First-principles data

RuCo2NiAl4 (space group No. 123), substitutional Pd on the Ru site (Pd(Ru)), 1 in 4 by HSE06 -> DOS within ~0.4 eV of EF 0.242 states/eV per atom